r2SCAN predicts that Sr5Au3 intermetallic [I4/mcm] has a states at the Fermi level per eV per atom of its element (Sr 4d) of 0.58 and a states at the Fermi level per eV per atom of its element (Au 5d) of 0.039. r2SCAN predicts that KNp4O12 (potassium neptunium oxide) [Im-3m] has a formation energy of -2.95 eV per atom. r²SCAN+rVV10 predicts that NH4AmHP3O10 [P-1] has a volume of 10.7 Å³ per atom. r2SCAN gives Hf2FeRh [P4/mmm] a states at the Fermi level of 0.52 per eV per atom.